Compound & Space group & System & Theory & Largest single-site spin moment (m$_{max}$) [Bohr magnetons] \\
\hline
PuOBr & P4/nmm & (100) surface, 4.0 Å film & HSE06 hybrid DFT & 4.235 \\